When Au2 La1 Sr1 (P4/mmm) is calculated with r2SCAN, the states at the Fermi level per eV per atom of its element (Sr 4d) is 0.62, the states at the Fermi level per eV per atom of its element (La 5d) is 1.22, the states at the Fermi level per eV per atom of its element (La 4f) is 0.16 and the states at the Fermi level per eV per atom of its element (Au 5d) is 0.090.
When Pd3 Ta1 Ti4 (Pmmm) is calculated with r2SCAN, the states at the Fermi level per eV per atom of its element (Ti 3d) is 1.18, the states at the Fermi level per eV per atom of its element (Ta 5d) is 0.69 and the states at the Fermi level per eV per atom of its element (Pd 4d) is 0.26.
We ran r2SCAN on Pt4SnSi (R-3m) and found that its states at the Fermi level per eV per atom of its element (Pt 5d) is 0.11, its states at the Fermi level per eV per atom of its element (Sn 5s) is 0.039, its states at the Fermi level per eV per atom of its element (Sn 5p) is 0.21 and its states at the Fermi level per eV per atom of its element (Si 3p) is 0.16.
We ran r2SCAN on MnFe (Cm) and found that its states at the Fermi level per eV per atom of its element (Mn 3d) is 0.42 and its states at the Fermi level per eV per atom of its element (Fe 3d) is 0.69.
When L12 TiPd3 (Pm-3m) is calculated with r2SCAN, the states at the Fermi level per eV per atom of its element (Ti 3d) is 0.91 and the states at the Fermi level per eV per atom of its element (Pd 4d) is 0.063.
We ran r2SCAN on Mg1 Rh1 Zr1 (Pnma) and found that its states at the Fermi level per eV per atom of its element (Zr 4d) is 1.06 and its states at the Fermi level per eV per atom of its element (Rh 4d) is 0.29.
We ran r2SCAN on Be1 Ge1 Zr1 (P6_3/mmc) and found that its states at the Fermi level per eV per atom of its element (Zr 4d) is 0.26, its states at the Fermi level per eV per atom of its element (Ge 4s) is 0.001 and its states at the Fermi level per eV per atom of its element (Ge 4p) is 0.029.
We ran r2SCAN+rVV10 on Sr6AlSb2 (P-62m) and found that its states at the Fermi level per eV per atom of its element (Sr 4d) is 0.34, its states at the Fermi level per eV per atom of its element (Al 3p) is 0.094, its states at the Fermi level per eV per atom of its element (Sb 5s) is 0.002 and its states at the Fermi level per eV per atom of its element (Sb 5p) is 0.056.
When CaCu2Si (Cmcm) is calculated with r2SCAN, the states at the Fermi level per eV per atom of its element (Ca 3d) is 0.58, the states at the Fermi level per eV per atom of its element (Cu 3d) is 0.094 and the states at the Fermi level per eV per atom of its element (Si 3p) is 0.39.
When In1 Ir2 Sr8 (C2/m) is calculated with r2SCAN, the states at the Fermi level per eV per atom of its element (Sr 4d) is 0.59, the states at the Fermi level per eV per atom of its element (Ir 5d) is 0.23, the states at the Fermi level per eV per atom of its element (In 5s) is 0.023 and the states at the Fermi level per eV per atom of its element (In 5p) is 1.29.
We ran r2SCAN on Al2 Nb1 Pd9 (P4/mmm) and found that its states at the Fermi level per eV per atom of its element (Nb 4d) is 0.43, its states at the Fermi level per eV per atom of its element (Pd 4d) is 0.31 and its states at the Fermi level per eV per atom of its element (Al 3p) is 0.11.
We ran r2SCAN on Co1 Hf1 Ta1 (Fmmm) and found that its states at the Fermi level per eV per atom of its element (Hf 5d) is 0.79, its states at the Fermi level per eV per atom of its element (Ta 5d) is 0.63 and its states at the Fermi level per eV per atom of its element (Co 3d) is 0.69.